Calculated properties

GGA-PBEsol run on CrMnPt4Al2 intermetallic in P4/mmm, #123 (remark: not the ground state) finished: lowest optical phonon at the zone centre (negative if imaginary) = 73.07 cm⁻¹
GGA-PBEsol run on Cr3Rh7 in C2/m (remark: not the ground state) finished: lowest optical phonon at the zone centre (negative if imaginary) = 112.6 cm⁻¹